Calculated properties

We ran hybrid DFT (HSE06) on an arsenic atom occupying a zinc lattice site in ilmenite-type ZnGeO₃ (1 of 8 replaced) and found that its calculated widest gap near the Fermi level is 3.069 eV and its calculated gap between filled and empty levels is 0.000 eV.